In₂GaTeSe₂, freestanding sheet by GGA-PBEsol (remark: doubtful) -> valence band maximum below the vacuum level 5.44 eV
RhCo (P-3m1), (10-10) surface, 11.3 Å film by r²SCAN -> nearest-neighbor distance averaged over all atoms 2.487 angstrom, film thickness (nucleus to nucleus) 10.59 angstrom, closest atom–atom distance 2.375 angstrom
(010)-oriented ordered WSi₁.₅Ge₀.₅ surface (Amm2), 9.1 Å thick by optB88-vdW -> work function φ 4.58 eV
RhNi3 (P63/mmc), (0001) surface, 8.2 Å film by v2-sregTM -> total magnetic moment per atom 0.82 μB/atom
Y6AuAg5 (P2/m), La substituting for Y (14-fold site), 1 in 12 by HSE -> mean density of states in a window of roughly ±0.4 eV centred on EF 0.564 states/eV per atom
Fe₂Pt₄Pd₃ (C2/m) by EAM (force field) -> B0 259 GPa
(100)-oriented Y₃Pd₂ surface (P4/mbm), 11.5 Å thick by HSE -> mean density of states in a window of roughly ±0.2 eV centred on EF 0.782 states/eV per atom
ScZr₂InN (P4/mmm), neutral vacancy on the In sublattice (VIn), supercell size: 30 atoms, reference: pure elements by TM (remark: doubtful: it includes the strain energy of another functional's geometry) -> E_f 3.58 eV
AsSb₃P₂ (Cm) by DFT-LDA (remark: doubtful: it includes the strain energy of another functional's geometry) -> ΔE_mix vs. Cm AsP₅ and Cm AsSb₅ 31.75 meV/atom
ordered CdSe₀.₂₅S₀.₇₅ (Amm2) by Stillinger-Weber (force field) -> B0 58 GPa
ordered MoS₁.₅Se₀.₅ (Pmc2₁), neutral Cu interstitial defect (Cuᵢ), supercell size: 24 atoms, reference: pure elements by rVV10 -> E_f 1.24 eV
ScPtGa (Pnma), Ta dopant on a Sc site (TaSc), site fraction 1/8 by MACE-MPA-0 (machine-learned potential) -> substitution energy E_sub 1.71 eV
SrMg3Ag2 (P6/mmm), neutral Ag vacancy, 36-atom cell by HSE12 -> mean density of states in a window of roughly ±0.4 eV centred on EF 0.437 states/eV per atom
(010)-oriented HfPt₃Pd₄ surface (Immm), 6.0 Å thick by HSE -> computed bandgap 0.00 eV
CaMnGe₂O₇ (C2) by DFT-LDA -> computed largest spacing between adjacent energy levels near the Fermi level 0.928 eV, computed E_LUMO − E_HOMO 0.928 eV
La2CuSi (R3m), (11-20) surface, 4.2 Å film by HISS (remark: doubtful: it includes the strain energy of another functional's geometry) -> surface energy 0.93 J m-2
LaPd₈Cu₄ (C2/m) by r²SCAN -> mean density of states in a window of roughly ±0.4 eV centred on EF 0.669 states/eV per atom
Pd2GeO6, neutral O vacancy (next to 2 Ge and 1 Pd) in a sheet, 27-atom cell by HISS (remark: doubtful) -> valence band maximum below the vacuum level 8.59 eV
(101̄0)-oriented CoNiGe surface (P6̄2m), 22.8 Å thick by r2SCAN+rVV10 (remark: doubtful: it includes the strain energy of another functional's geometry) -> surface energy 1.53 J m-2
CsRbC₂O₂ (Cmcm) by GGA-PBEsol (remark: doubtful) -> harmonic average of the effective mass of holes over crystal directions 2.663 mₑ
V₃PN (Cmcm) by PET-MAD-S 1.6 (machine-learned potential) -> average volume per atom 11.0 Å³/atom
HgZn3S4 (P3m1), (11-20) surface, 5.8 Å film by DFT-LDA (remark: doubtful: it includes the strain energy of another functional's geometry) -> surface energy 0.52 J m-2
(110)-oriented ordered Cs₀.₂K₀.₈H surface (C2/m), 11.5 Å thick by WC (remark: doubtful: it includes the strain energy of another functional's geometry) -> surface energy 0.31 J m-2
(010)-oriented TiRuSi surface (Pnma), 3.9 Å thick by HSE -> computed bandgap 0.00 eV
ordered PtSe₁.₅S₀.₅ (P3̄m1) by rMS-RPBEl -> computed bandgap 0.00 eV
(110)-oriented Ca₃RhSn₃ surface (C2/m), 8.4 Å thick by GGA-PBEsol -> work function φ 2.56 eV
Co2Ni5RuGe2Si6 (P1) by HISS (remark: doubtful: it includes the strain energy of another functional's geometry) -> ΔE_mix vs. R3 CoNi₃GeSi₃ and R3 CoRu₃GeSi₃ 1.402 meV/atom
In2Si2O7 (C2/m), B substituting for Si, 1 in 8 by GGA-PBEsol -> computed E_LUMO − E_HOMO 0.106 eV
NpO2 (Fm-3m) by TASK -> total magnetic moment per atom 1.00 μB/atom
TaMo3 (P-1) by r²SCAN -> mean density of states in a window of roughly ±0.4 eV centred on EF 0.466 states/eV per atom
A15 Nb₃Ge, Sc dopant on a Ge site (ScGe), site fraction 1/8 by BEEF-vdW (remark: doubtful: it includes the strain energy of another functional's geometry) -> substitution energy E_sub 1.34 eV
Y₂Sc₃InN₆ (Pm), neutral In on the Sc site (InSc) (site 2 of 3), supercell size: 24 atoms, reference: pure elements by r²SCAN -> E_f 4.44 eV